Calculated properties

At the rev-vdW-DF2 level, H adatoms on the Si-terminated (011) surface of MnP-type RhSi (axes b < a < c) (1.58 nm² of surface per periodic cell) (remark: not checked against measurements) shows an average formation energy per adsorbed species at 0.6 per square nanometre, relative to H2 in the gas phase of -0.29 eV, an average formation energy per adsorbed species at 7.6 per square nanometre, relative to H2 in the gas phase of -0.31 eV, an average formation energy per adsorbed species at 10.1 per square nanometre, relative to H2 in the gas phase of -0.32 eV, an average formation energy per adsorbed species at 12.6 per square nanometre, relative to H2 in the gas phase of -0.23 eV, an average formation energy per adsorbed species at 15.2 per square nanometre, relative to H2 in the gas phase of -0.17 eV and an average formation energy per adsorbed species at 17.7 per square nanometre, relative to H2 in the gas phase of -0.14 eV.
At the PBEsol on HSE06 geometries level, a substitutional carbon impurity at the silicon site in low quartz (SiO2) (charge -1, spin 1/2, about C1 symmetry, nucleus: C with 3 O at 1.33 to 1.36 Å, part of the defect and with the most spin) (remark: this charge is never the stable one) shows a carbon-13 contact hyperfine coupling of 374 MHz, an anisotropic ¹³C HFC A_aniso (A∥ = A_iso + 2A_aniso) of 65.6 MHz and a spin density integrated over the atom's Voronoi cell of 0.620 electrons.
According to r²SCAN-D4//ωB97X-D3(BJ), the gas-phase abstraction Ir(acac)(cod) + H → Ir(CH3C(O)CHC(CH2)O)(cod) + H2 (acac: acetylacetonate, cod: 1,5-cyclooctadiene) (remark: the same calculation in ωB97M-V missed its lab check on activation energies) has a ΔH‡ (298 K, doublet path, vs. separated reactants) of -3.6 kJ/mol.
According to transition-state theory on HSE06-D3(BJ)//r²SCAN+rVV10, the etch step (*N)3SiF + HF(g) + H2O(g) → (*N)2SiF2 + *NH + H2O(g) (HF breaking the Si-N back bond, with H2O as the proton's relay) on non-crystalline Si3N4 with surface concentrations [NH2] = 4.3 nm⁻² and [NH] = 4.3 nm⁻² (at the silicon atom that originally has one 1.61 Å Si-F bond and 1.74, 1.74 and 1.75 Å Si-N bonds, losing the 1.74 Å bond, 1.16 nm² per cell) (remark: r2SCAN+rVV10 missed its lab check on barriers; a lower path may exist; its edge-sharing tetrahedra may be unusually reactive; one patch of a glass that a learned potential made; one site of one small amorphous model; the surface is metastable, as it has a lower form) has a base-10 logarithm of the first-order rate constant in s⁻¹ for reaction of the adsorbed reactant at 25 °C of -21.7, a base-10 logarithm of the first-order rate constant in s⁻¹ for reaction of the adsorbed reactant at 250 °C of -6.9 and a base-10 logarithm of the first-order rate constant in s⁻¹ for reaction of the adsorbed reactant at 600 °C of 1.0.